harmonic transition-state theory on rev-vdW-DF2 run on reaction Rh(C2H4)2(Cp)* → Rh(C2H4)2* + (Cp)* on Rh(211) precovered with 1.7 (Cp) per nm², A = 1.78 nm² (remark: this method missed its lab check on clean surfaces' barriers; the layer rearranges into a higher form than its reference, and a lower one may exist; an adsorbate's ring lies on the surface, and has nearly left its metal; an adsorbed state may be short-lived; the saddle has no imaginary mode on a rigid slab; the search may have missed a lower arrangement of the layer; the saddle is mainly another motion than the bond's breaking; may be too fast, as any rise to the separated fragments isn't counted) finished: log10 of the forward rate constant in s⁻¹ (200 °C) = 10.2, log10 of the forward rate constant in s⁻¹ (300 °C) = 10.7, log10 of the forward rate constant in s⁻¹ (400 °C) = 11.0
DFT-r2SCAN run on bulk CdTe (F-43m) in which 6.25% of the cadmium sites are occupied by copper (impurity density 9.0×10²⁰ cm⁻³), neutral dopant repeated periodically, cell clamped at the dopant-free r2SCAN+rVV10 lattice, SO coupling ignored (remark: not checked against measurements) finished: Fermi level below the valence band edge (undoped host with as many holes in jellium) = 0.196 eV
DFT-PBEsol run on supported Pt_5 cluster on θ-TaN(0001) terminated by a complete NH layer at the next N positions (remark: an idealized termination; the same calculation in r2SCAN+rVV10 missed its lab check; reactions weren't searched for, so a lower one may exist) finished: energy of a form that breaks surface bonds, relative to the lowest intact form = -2.16 eV
r2SCAN+rVV10 run on Ru_5 cluster on α-cristobalite SiO2(101) functionalized with Cl at 4.9 per nm², lowest-energy non-flat-lying structure (remark: the heaped form may be barely stable, or a saddle) finished: shortest Ru-Ru distance within the cluster = 2.24 Å, shortest distance to a surface O atom = 2.36 Å, net Bader charge on the cluster = 0.08 e, net Hirshfeld spin moment on the cluster = 0.0 μB, adhesion energy against the free cluster frozen in this shape (positive if bound) = 1.78 eV
harmonic transition-state theory on rev-vdW-DF2 run on SiCl4* scission to SiCl3* + Cl* over Ni-terminated δ-phase Ni2Si (100) (lattice axes b < a < c) carrying 3.8 preadsorbed SiCl per nm², A = 1.05 nm² (remark: this method missed its lab check on clean surfaces' barriers; any barrier to entering the layer is left out; the saddle is mainly another motion than the bond's breaking) finished: log10 of the reaction probability per collision from the gas (300 °C, if the layer doesn't block it) = -0.3
optB86b-vdW on r2SCAN geometries run on vanadium aluminum carbide (V2AlC) in P6_3/mmc, Os diffusion via vacancies, occupying the Al lattice site, associated with a missing Al atom (remark: the same calculation in r2SCAN missed its lab check) finished: activation energy of diffusion at a fixed vacancy concentration = 1.28 eV
harmonic transition-state theory on RPBE//rev-vdW-DF2 run on MoO2Br2* → MoOBr2* + O* on Mo(110) already carrying 10.7 × 10¹⁴ CO/cm², A = 1.12 nm² (remark: it may split as it lands; the saddle has no imaginary mode on a rigid slab; may be too fast, as any rise to the separated fragments isn't counted; further bonds break past the saddle; the reactant is unbound in this method, so this means little) finished: log10 of the forward rate constant in s⁻¹ (200 °C) = 5.2, log10 of the forward rate constant in s⁻¹ (300 °C) = 6.4, log10 of the forward rate constant in s⁻¹ (400 °C) = 7.2
r2SCAN on HSE06 geometries run on tetragonal rutile tin dioxide, substitutional Os on the Sn site, charge +1, spin 3/2, about D2h symmetry, nucleus: Os with 6 O at 1.96 to 1.98 Å, part of the defect and with the most spin finished: net spin on the atom (in its Voronoi cell) = 2.014 electrons
transition-state theory on ωB97M-V//r2SCAN+rVV10 run on otherwise bare GaN(10-10), reaction B(C2H5)3(g) + NH2* → NH(B(C2H5)2)* + C2H6(g) (exchange with a surface group; the two bonds swap partners) at a surface Ga atom, N-H at a neighbouring site, 1.32 nm² periodic surface cell (remark: not checked against measurements) finished: log10 of the rate constant of crossing the barrier in s⁻¹ (from an intermediate, 700 °C) = 6.6, log10 of the rate constant of crossing the barrier in s⁻¹ (from an intermediate, 900 °C) = 7.7, log10 of the rate constant of crossing the barrier in s⁻¹ (from an intermediate, 1100 °C) = 8.5
r2SCAN on r2SCAN+rVV10 geometries run on adsorbate-free W(110), N atom (bonded to 2 C and Zr) of intact adsorbed Zr(NMe2)4, surface coverage 0.88 nm⁻² (remark: at best metastable, as a reacted form is lower; the hole is probably overscreened in this small cell; a charge-transfer final state, so the main line may lie higher) finished: Bader charge of N (with the core hole, counting its charge) = -1.20 e, adsorbate's gain of Bader electrons with the core hole (which overstates the charge transfer) = 0.77
RPBE ΔSCF on r2SCAN+rVV10 geometries run on bare Cu(111), C atom (bonded to O and Co, and to Cu of the surface; one of 2 alike) of intact adsorbed Co(CO)3(NO), coverage 1.14 per nm² (remark: not checked against measurements) finished: core-level C 1s binding-energy shift (relative to C bonded to O and Co in gaseous Co(CO)3(NO), after adding the adsorbate-free surface's work function) = -2.95 eV
r2SCAN+rVV10//rev-vdW-DF2 run on the reaction N2H4* → 2 NH2* on Ir(111) precovered with 1.9 acac per nm², 1.61 nm² cell, acac: acetylacetonate (remark: the same calculation in rev-vdW-DF2 missed its lab check on clean surfaces' barriers) finished: activation barrier from the adsorbed reactant = 0.26 eV, reverse activation barrier from the separately adsorbed products = 1.33 eV
DFT-r2SCAN run on non-crystalline In-Zn oxide of metal composition In:Zn = 1:5, O atom (bonded to 4 Zn; 3.11 Å from the defect) at interstitial H (charge -1; as a hydroxyl; nearest metals Zn at 2.5 Å, Zn at 2.5 Å, Zn at 2.6 Å, Zn at 2.7 Å and In at 2.9 Å) (remark: such values missed their lab check; a learned potential made the glass; it may ionize in a larger cell; metals trap two of the electrons, and in HSE06 such forms are almost never as stable as charge +1; includes a lasting rearrangement of the glass) finished: quadrupole coupling C_Q of ¹⁷O = 2.82 MHz, field-gradient asymmetry η = 0.45
r2SCAN on r2SCAN+rVV10 geometries run on surface-fluorinated monoclinic HfO2(001) bearing 7.6 bridging fluorine atoms per square nanometer, surface Hf atom (bonded to 5 O and 2 F, and to F of the adsorbate; 1.5 Å below the adsorbate-free surface's top heavy atom) beside intact adsorbed MoF6, surface coverage 0.95 nm⁻² (remark: one of several forms of this termination; the surface is metastable, as it has a lower form; partly dissociated, with a bond stretched by over 18%; at best metastable, as a reacted form is lower) finished: Bader charge of Hf (ground state) = 2.71 e, Bader charge of Hf (with the core hole, counting its charge) = 2.89 e
DFT-HSE06 run on rutile germanium dioxide, substitutional Ga on the Ge site, Q = 0, S = 1/2, point group ~Cs finished: net spin on all the Ga atoms = -0.01 electrons, net spin on all the Ge atoms = -0.02 electrons, net spin on all the O atoms = 1.03 electrons
DFT-PBEsol run on adsorbate-free Ge(100) with tilted dimers in a p(2×2) arrangement, band of the Hf-N stretch of N bonded to two C, Ge and Hf (mixed with the skeletal bend at N bonded to two C, Ge and Hf; skeletal bend at Ge bonded to three Ge and N; one mode per cell) at the reacting site after the step Hf(NMe2)4 → Hf(NMe2)3* + NMe2*, simulation cell of 1.3 nm² (remark: not checked against measurements; another conformer than in r2SCAN+rVV10; the product may have lower forms) finished: infrared intensity (per cell, field normal to the surface) = 2.7 km/mol
binary-encounter-Bethe (BEB) theory on G0W0 levels//ωB97X-D3(BJ) run on gaseous SiH(NMe2)3, name: tris(dimethylamino)silane (3DMAS) (remark: not checked against measurements) finished: electron-impact ionization rate coefficient (Maxwellian electrons, kT = 2 eV) = 1e-15 m³/s, electron-impact ionization rate coefficient (Maxwellian electrons, kT = 3 eV) = 6.9e-15 m³/s, electron-impact ionization rate coefficient (Maxwellian electrons, kT = 5 eV) = 4.1e-14 m³/s, electron-impact ionization rate coefficient (Maxwellian electrons, kT = 10 eV) = 2.1e-13 m³/s
harmonic transition-state theory on r2SCAN+rVV10//rev-vdW-DF2 run on dissociation of adsorbed SiH4 into adsorbed SiH3 and H on the Ni-covered, Si-terminated NiSi2(111) surface (15.6 Ni nm⁻²), A = 1.15 nm² (remark: the same calculation in rev-vdW-DF2 missed its lab check on clean surfaces' barriers) finished: log10 of the forward rate constant in s⁻¹ (200 °C) = 10.6, log10 of the forward rate constant in s⁻¹ (300 °C) = 10.9, log10 of the forward rate constant in s⁻¹ (400 °C) = 11.2, log10 of the backward rate constant in s⁻¹ (300 °C, per site at unit coverages) = 9.8, log10 of the reaction probability per collision from the gas (300 °C) = 0.0
r2SCAN + transition-state theory with r2SCAN vibrations run on HfAl3 in I4/mmm, tI8 (D0_22) structure, exact stoichiometry (remark: this method missed its lab check on diffusion in compounds; a lower path may exist) finished: Arrhenius activation energy at 300 °C of the net-transport (not tracer) diffusivity of Hf (along c) = 4.58 eV, log10 of the net-transport (not tracer) diffusivity of Hf in cm²/s at 100 °C (along c) = -62.4, log10 of the net-transport (not tracer) diffusivity of Hf in cm²/s at 300 °C (along c) = -40.8, log10 of the net-transport (not tracer) diffusivity of Hf in cm²/s at 400 °C (along c) = -34.8, prefactor of the net-transport (not tracer) diffusivity of Hf (along c) = 0.3 cm²/s, activation volume of the net-transport (not tracer) diffusivity of Hf (along c) = 0.85 atomic volumes
HSE06 + one-dimensional multiphonon theory run on monoclinic zirconia in P2_1/c, substitutional Pt on the Zr site, spin magnetic moments of 2 and 1 μB in charge states +2 and +1, respectively (remark: the same atoms are lower as another defect; the host also self-traps holes; other routes probably dominate; such values missed their lab check badly, and real capture can be far faster) finished: direct multiphonon capture cross-section at 300 K (hole capture at charge +1) = 3.1e-20 cm², direct multiphonon capture cross-section at 150 K (hole capture at charge +1) = 3.1e-21 cm², direct multiphonon capture cross-section at 450 K (hole capture at charge +1) = 1e-19 cm², direct multiphonon capture coefficient at 300 K (hole capture at charge +1) = 2e-13 cm³/s, activation energy of the capture cross-section near 300 K (hole capture at charge +1) = 0.08 eV
DFT-PBEsol run on isolated Au adatom on Os(0001) at an A step (square microfacet) (remark: the same calculation in r2SCAN+rVV10 missed its lab check on barriers) finished: hopping barrier on the upper terrace = 0.146 eV, hopping barrier along the step's foot = 0.561 eV, barrier for descending the step by a hop, from its upper edge = 0.141 eV, Ehrlich-Schwoebel barrier by a hop (descent saddle less terrace saddle) = -0.223 eV
r2SCAN+rVV10 run on anatase TiO2 with 1 Er for Ti and 1 F for O in 16 formula units, lowest arrangement found, stress-free, space group Pm, the ideal anatase cell's axes a ≤ b (remark: not checked against measurements) finished: lattice constant a = 3.780 Å, lattice constant b = 3.800 Å, lattice constant c = 9.737 Å, volume per formula unit = 34.96 Å³, largest deviation of a cell angle from 90° = 0.1 degrees
LAK on r2SCAN geometries run on In-Ga-Zn oxide (amorphous, 1:4:1 metal atomic ratio), In atom (neighbours O at 2.09, 2.11, 2.15, 2.23 and 2.25 Å; nearest metal Zn at 3.19 Å; 4.91 Å from the defect) at an O vacancy holding one H (charge 0; as H on metal; the missing O was bonded to 1 In and 2 Ga; nearest metals Ga at 1.7 Å, Ga at 1.9 Å, In at 2.4 Å, Ga at 3.4 Å and Zn at 3.5 Å) (remark: not checked against measurements; a learned potential made the glass; it may ionize in a larger cell; the isotropic part lacks core polarization; this form is never the stable one in HSE06) finished: isotropic ¹¹⁵In hyperfine coupling = 197 MHz, principal ¹¹⁵In hyperfine value (smallest in size) = 193 MHz, principal ¹¹⁵In hyperfine value (middle in size) = 194 MHz, principal ¹¹⁵In hyperfine value (largest in size) = 203 MHz
DFT-HSE06 run on oxygen vacancy with incorporated nitrogen near the interface between amorphous Al2O3 and the amorphous InGaZn4O7 beneath it, 2.2 Å into the a-InGaZn4O7 from interface 1 (remark: one site in one model; the defect moves or rebonds away from this site) finished: net spin moment (charge state +5) = 0.00 μB, length of the N atom's shortest bond, to O (charge state +5) = 1.232 Å, intrinsic atomic orbital (IAO) charge of the N atom (charge state +5) = 0.25 e